Simulation summary

r2SCAN meta-GGA gives SnS (tin monosulfide) (Fm-3m) (fixed PbS cell) an average nearest-neighbour interatomic distance of 2.987 Å and a ⟨dNN⟩ (Sn site, 6-fold coordination) of 2.987 Å.
DFT (PBEsol) predicts that hcp zinc (+2.4% biaxial strain in (0001), no Poisson relaxation) has an average nearest-neighbour interatomic distance of 2.697 Å, a minimum distance from Zn to its nearest neighbors of 2.697 Å and a longest Zn–neighbour distance in the first coordination sphere of 2.806 Å.
DFT (PBEsol) gives MAX-phase Ti2CGe (under uniaxial strain of +1.5% in the [0001] direction, other dimensions fixed) an average nearest-neighbour interatomic distance of 2.270 Å, a minimum distance from Ti to its nearest neighbors of 2.110 Å and a longest Ti–neighbour distance in the first coordination sphere of 2.110 Å.
DFT (PBEsol) gives bcc tantalum (+1% biaxial strain in (001), no Poisson relaxation) an average nearest-neighbour interatomic distance of 2.861 Å, a minimum distance from Ta to its nearest neighbors of 2.861 Å and a longest Ta–neighbour distance in the first coordination sphere of 2.861 Å.
DFT (PBEsol) gives Li2CaGeO4 (lithium calcium germanate) (I-42m) (+4.5% biaxial strain in (001), no Poisson relaxation) an average nearest-neighbour interatomic distance of 1.941 Å, a minimum distance from O to its nearest neighbors of 1.790 Å and a longest O–neighbour distance in the first coordination sphere of 2.039 Å.
DFT (PBEsol) predicts that Ru2Ti (I4/mcm) (fixed TiSb2 cell) has an average nearest-neighbour interatomic distance of 2.772 Å and a ⟨dNN⟩ (Ru site, 5-fold coordination) of 2.808 Å.
DFT (PBEsol) gives Ga2CS (P63/mmc) (on the lattice of Ti2CS) an average nearest-neighbour interatomic distance of 2.218 Å and a ⟨dNN⟩ (Ga site, 3-fold coordination) of 2.124 Å.
DFT (PBEsol) gives NbTi2CN2 (I4/mmm) (fixed Ti2HfCN2 cell) an average nearest-neighbour interatomic distance of 2.129 Å and a ⟨dNN⟩ (Nb site, 6-fold coordination) of 2.194 Å.
DFT (PBEsol) predicts that 3C-silicon carbide (F-43m) (-3.6% biaxial strain in (001), no Poisson relaxation) has an average nearest-neighbour interatomic distance of 1.841 Å, a minimum distance from C to its nearest neighbors of 1.841 Å and a longest C–neighbour distance in the first coordination sphere of 1.841 Å.
DFT (PBEsol) gives Nb2CSi (P-6m2) (fixed W2CSi cell) an average nearest-neighbour interatomic distance of 2.278 Å and a ⟨dNN⟩ (Nb site, 3-fold coordination) of 2.186 Å.
DFT (PBEsol) gives tetragonal magnesium fluoride (under uniaxial strain of +2% in the [001] direction, other dimensions fixed) an average nearest-neighbour interatomic distance of 1.996 Å, a minimum distance from F to its nearest neighbors of 1.996 Å and a longest F–neighbour distance in the first coordination sphere of 2.024 Å.
r2SCAN meta-GGA gives B2NAs (P-4m2) (+2% biaxial strain in (001), no Poisson relaxation) an average nearest-neighbour interatomic distance of 1.811 Å, a minimum distance from As to its nearest neighbors of 1.993 Å and a longest As–neighbour distance in the first coordination sphere of 1.993 Å.
DFT (PBEsol) gives YScN2 (R3m) (fixed ScInN2 cell) an average nearest-neighbour interatomic distance of 2.072 Å and a ⟨dNN⟩ (Y site, 4-fold coordination) of 2.173 Å.
DFT (PBEsol) predicts that Ru2LaP2 (I4/mmm) (fixed LaNi2P2 cell) has an average nearest-neighbour interatomic distance of 2.454 Å and a ⟨dNN⟩ (Ru site, 4-fold coordination) of 2.306 Å.
DFT (PBEsol) predicts that AlCo2Ta (P4/mmm) (fixed TaRu2Al cell) has an average nearest-neighbour interatomic distance of 2.643 Å and a ⟨dNN⟩ (Co site, 14-fold coordination) of 2.829 Å.
DFT (PBEsol) gives CaF2-type cobalt disilicide (under uniaxial strain of -3% in the [001] direction, other dimensions fixed) an average nearest-neighbour interatomic distance of 2.277 Å, a minimum distance from Si to its nearest neighbors of 2.277 Å and a longest Si–neighbour distance in the first coordination sphere of 2.277 Å.
DFT (PBEsol) gives PtIrMoW (Pmm2) (fixed WMoIrCu cell) an average nearest-neighbour interatomic distance of 2.679 Å and a ⟨dNN⟩ (Pt site, 12-fold coordination) of 2.712 Å.
DFT (PBEsol) predicts that TiSiC2 (R3m) (+2% biaxial strain in (0001), no Poisson relaxation) has an average nearest-neighbour interatomic distance of 1.951 Å, a minimum distance from C to its nearest neighbors of 1.916 Å and a longest C–neighbour distance in the first coordination sphere of 2.081 Å.
DFT (PBEsol) predicts that sphalerite zinc telluride (-1.5% biaxial strain in (110), no Poisson relaxation) has an average nearest-neighbour interatomic distance of 2.597 Å, a minimum distance from Te to its nearest neighbors of 2.597 Å and a longest Te–neighbour distance in the first coordination sphere of 2.603 Å.
rev-vdW-DF2 gives Ge2STe (R3m) (+1% biaxial strain in the (0001) plane, other dimensions held) an average nearest-neighbour interatomic distance of 2.710 Å, a minimum distance from Ge to its nearest neighbors of 2.609 Å and a longest Ge–neighbour distance in the first coordination sphere of 3.026 Å.
DFT (PBEsol) gives NbNaS2 (P6_3/mmc) (fixed NaNbSe2 cell) an average nearest-neighbour interatomic distance of 2.654 Å and a ⟨dNN⟩ (S site, 6-fold coordination) of 2.768 Å.
DFT (PBEsol) predicts that ordered GaP0.5Sb0.5 (P-4m2) (fixed Ga2PAs cell) has an average nearest-neighbour interatomic distance of 2.360 Å and a ⟨dNN⟩ (Sb site, 4-fold coordination) of 2.499 Å.
DFT (PBEsol) predicts that CaSi2Ge2 (P-3m1) (on the lattice of CaAl2Ge2) has an average nearest-neighbour interatomic distance of 2.605 Å and a ⟨dNN⟩ (Si site, 4-fold coordination) of 2.500 Å.
DFT (PBEsol) predicts that VAlC2 (R-3m) (fixed AlNbC2 cell) has an average nearest-neighbour interatomic distance of 2.162 Å and a ⟨dNN⟩ (V site, 6-fold coordination) of 2.145 Å.